Simulation summary

Calculations on the reaction Hf(NMe2)4 → C8H23HfN4* + H* (by C-H scission; Hf(NMe2)4 = tetrakis(dimethylamido)hafnium) at a full inhibitor layer of butanal (bound by butanal → C4H7O* + ½ H2; 3.8 per nm²) on clean Ru(0001) (1.57 nm² supercell) with r²SCAN+rVV10 yield an interatomic distance between the reacting carbon and hydrogen atoms at the transition state of 1.79 Å, an interatomic distance between the reacting hydrogen and ruthenium atoms at the transition state of 1.75 Å and an interatomic distance between the reacting carbon and ruthenium atoms at the transition state of 3.38 Å.